First-principles data

Formula & Symmetry & Functional & Relative energy vs. the P-6m2 polymorph [meV per atom] \\
\hline
orthorhombic ruthenium boride RuB & Immm, #71 & RPA@r2SCAN & 15.75 \\